Crystal  Case  Functional  Zero-point energy correction [eV]
gaseous InMe2(dmae)⁺  doublet, cation of: (2-dimethylaminoethoxo)dimethylindium  ωB97X-D3(BJ)  5.887
gaseous PbI2  name: lead diiodide  ωB97X-D3(BJ)  0.026